First-principles data

Calculations on Hf2Pt2GaBi (P-4m2) with PBEsol yield a compression modulus of 148 GPa.

Calculations on PbCd4Se5 (I-4) with r2SCAN yield a compression modulus of 47 GPa.

With PBEsol, we obtain for V2Ru (I4/mmm) a compression modulus of 256 GPa.

With SevenNet-l3i5 (machine-learned potential), we obtain for tristrontium tungstate (Sr3WO6) (C2/m) a compression modulus of 102 GPa.

With PBEsol, we obtain for EuMg2 (P6/mmm) a compression modulus of 27 GPa.

Calculations on rock-salt thorium mononitride with PBEsol yield a compression modulus of 193 GPa. In experiments on it, the bulk modulus is 175 GPa (298 K).

Calculations on VMoRh10 (Imm2) with SevenNet-0 (machine-learned potential) yield a compression modulus of 250 GPa.

With PBEsol, we obtain for AuAlGeSe4 (I-4) a compression modulus of 40 GPa.

Calculations on ReNiZn4Cd2 (P4/mmm) with MACE-MPA-0 (machine-learned potential) yield a compression modulus of 116 GPa.

With r2SCAN, we obtain for InMn4NiSe8 (F-43m) (remark: doubtful) a compression modulus of 66 GPa.

With PBEsol, we obtain for Mn4PtPd2Ni3 (P4mm) a compression modulus of 175 GPa.

With MACE-MPA-0 (machine-learned potential), we obtain for Na2Nb2Se3O (P3m1) a compression modulus of 73 GPa.

With PBEsol, we obtain for Zr4N2SbS (P-6m2) a compression modulus of 172 GPa.

With MACE-MPA-0 (machine-learned potential), we obtain for NiIn2O4 (Imma) a compression modulus of 144 GPa.

Calculations on HfTiNbGe (P4mm) with PBEsol yield a compression modulus of 142 GPa.

With MACE-MPA-0 (machine-learned potential), we obtain for NbMoO5 (P4/nmm) a compression modulus of 81 GPa.

With PBEsol, we obtain for PbMgSeTe (Pmn21) a compression modulus of 37 GPa.

With PET-MAD-S 1.6 (machine-learned potential), we obtain for Na2ZnBr2I2 (P1) (remark: doubtful: it relaxed to a cell whose proportions differ from the given one's by over 8%) a compression modulus of 9 GPa.

With PBEsol, we obtain for Ag4Au5Pd (P2/m) a compression modulus of 155 GPa.

With PET-OMat-S (machine-learned potential), we obtain for LaMn2SiGeC (P4mm) a compression modulus of 143 GPa.

With PET-OMat-S (machine-learned potential), we obtain for FeTeSe (P2/m) a compression modulus of 107 GPa.

Calculations on Cd3AsCl3 (Pm) with PET-OMat-S (machine-learned potential) yield a compression modulus of 14 GPa.

Calculations on NbCu2 (P6/mmm) with r2SCAN yield a compression modulus of 181 GPa.

With SevenNet-l3i5 (machine-learned potential), we obtain for TaNi2P2 (P-3m1) a compression modulus of 178 GPa.